Computed values

[PET-MAD-S 1.6 (machine-learned potential)] HfZr2TiO8 (Cmmm), (010) surface, 6.8 Å film: E_surf = 0.80 J m⁻²
[PBEsol] Pb4SSe3 (P4/mmm), As substituting for S, 1 in 4: a-axis length = 4.271 Å, cell length c = 12.09 Å, avg. dopant–NN distance (6 neighbors) = 2.977 Å, change in cell volume per atom = -0.338 %
[PET-OMAD-S (machine-learned potential)] CaSrO4 (I422, tetragonal): cell volume per atom = 12.3 Å³ per atom
[GLLB-SC] tetragonal CuI, two-dimensional (2D) nanosheet, number of layers: 5: directional harmonic mean hole mass ⟨1/mh*⟩⁻¹ = 0.456 mₑ
[PBE] Ba2HfZrO6 (P4/mmm, tetragonal): a-axis length = 5.966 Å, cell length c = 4.218 Å, mass per unit volume = 7.082 g/cm^3, mean nearest-neighbor separation = 2.278 Å, average bond length from Ba to its 12 closest atoms = 2.983 Å
[PBE] Ti4Co4Sb3As (P-43m) (remark: doubtful): ⟨ε∞⟩ = 20.38, static refractive index n(0) averaged over directions = 4.514
[LDA] IrPt4 (I4/m), (001) surface, 7.9 Å film: computed band gap Eg = 0.00 eV
[LDA] delta-Ni2Al3(0001) surface, thickness t = 14.8 Å: computed band gap Eg = 0.00 eV
[vdW-DF] WMo (Cmmm), (010) surface, 6.7 Å film: electron work function = 4.49 eV
[PBE] Ga5AlN6 (P3m1, trigonal): computed largest gap near EF = 1.964 eV, computed ε(lowest unoccupied) − ε(highest occupied) = 1.964 eV
[r2SCAN] Cd2SSe (P3m1, trigonal), I_Se defect (site 2 of 3), dopant: I, 16.7%: a-axis length = 4.254 Å, cell length c = 21.48 Å, avg. dopant–NN distance (4 neighbors) = 3.089 Å, change in cell volume per atom = 3.393 %
[revTPSS] InI(001) surface (Cmcm, orthorhombic), thickness t = 11.7 Å: ionisation energy = 5.30 eV